First-principles data

Task: estimate the r2SCAN with hybrid band edges result for a GaN channel with an amorphous NbYO4 dielectric (remark: a learned potential made the glass; this method failed a lab check: barrier for electrons).
Answer: conduction-edge offset (NbYO4 relative to GaN) 0.962 eV

Task: estimate the r2SCAN with HSE06 band edges result for RhO2/3C-SiC(110) (remark: this method failed its lab check).
Answer: barrier height ΦBn 0.87 eV and barrier height ΦBp 1.35 eV